First-principles data

Compound; Symmetry; Functional; Remark; Energy of formation [eV per atom]; lab value
sulvanite Cu3VS4; #215; PBEsol; -; -0.6; -
Hf2ZrNi4P4; #121; HSE06; doubtful: it includes the strain energy of another functional's geometry; -1.0; -
Nb2MoSiGe5; #5; LDA; doubtful: it includes the strain energy of another functional's geometry; -0.4; -
Ti3MoIr2; #164; r2SCAN; doubtful: it includes the strain energy of another functional's geometry; -0.9; -
Mg4Rh2CoAu; #166; SevenNet-0 (machine-learned potential); -; -0.4; -
Rh3Au; #65; r²SCAN-L; -; 0.2; -
Ba2IrPtO6; #164; MS-PBEl; doubtful: it includes the strain energy of another functional's geometry; -1.5; -
Ag3Cu3Sn2; R3m; SCAN; doubtful: it includes the strain energy of another functional's geometry; 0.1; -
Ti3Rh; #63; r²SCAN+SOC; -; -0.5; -
LiNbIrTl; #216; PBEsol; -; -0.2; -
tetraindium triselenide; #166; PBEsol; -; -0.4; -
Sc2CuGa3; #156; PBEsol; -; -0.6; -
Ca2CdH6; I4/mmm; RPA@r²SCAN; -; -0.2; -
cubic strontium molybdate(IV); -; HSE06; -; -2.4; formation enthalpy -306 kcal/mol (298 K)
AuNi2InSb; #156; r²SCAN+rVV10; -; -0.2; -
RbO4Cl; P42/nmc; PBEsol; -; -0.8; RbO4Cl (Pnma): formation enthalpy -435 kJ/mol (298 K)